DFT results

Formula; Symmetry; Case; Functional; Remark; Q_eff (Ni vacancy, ∥ c, 300 °C), formation plus migration [eV]; Ea = E_f + Em for diffusion along [001] mediated by Si antisite-vacancy pairs at 300 °C, effective value [eV]; Apparent activation energy for diffusion parallel to c by the Ni interstitial mechanism at 300 °C, formation and migration energies combined [eV]; Apparent activation energy for diffusion parallel to c by the Si interstitial mechanism at 300 °C, formation and migration energies combined [eV]
Ni2Si; Pnma; 0.2 at.% excess Ni; r2SCAN + dilute-defect thermodynamics; this method missed its lab check on diffusion in compounds; 2.29; 5.68; 3.35; 5.83